DFT results

When MgAgSr$_2$ in P4/mmm (on the lattice of Sr2AgZn) is calculated with r2SCAN meta-GGA, the DOS within ~0.2 eV of E$_F$ is 0.889 states/eV per atom, the direction-averaged ω$_p$ is 5.065 eV, the ħω_p,ab is 5.064 eV, the ω$_p$ ∥ c is 5.066 eV, the direction-averaged ρλ is 12.11 10⁻¹⁶ Ω m² and the ρ$_{0λ}$ within the basal plane is 11.96 10⁻¹⁶ Ω m².